Simulation summary

isolated Co adatom on Ru(0001) whose top layer contains Ge at a fraction of 1/4 by PBEsol (remark: the added element's arrangement is assumed) => nearest Ru neighbor distance at the minimum-energy binding site 2.32 Å, z_ad − z_top(clean) at the lowest-energy site 1.52 Å, Bader charge in the ground-state adsorption site 0.10 e, magnitude of the adatom's Hirshfeld magnetic moment (spin only) at the lowest-energy site 1.65 μ_B